Calculated properties

Crystal  Space group  Case  Method  Remark  Result  experiment
SrPdSi3  I4mm  -  r2SCAN  -  atomic volume 18.6 Å³ per atom  -
GaCsSbH  P3m1, no. 156  -  PBEsol  doubtful: two programs disagree under PBEsol  static dielectric constant κ 13.1  -
ordered Mg0.5Cd0.25Zn0.25S  I-42m, no. 121  -  PET-OMAD-S+D3(BJ) (machine-learned potential)  -  atomic volume 21.5 Å³ per atom  -
rhombohedral Sb  -  shear strain of +3.38% between the [1-100] and [0001] directions  optB88-vdW  -  theoretical E_gap 0.00 eV  unstrained Sb (amorphous): band gap 0.1 eV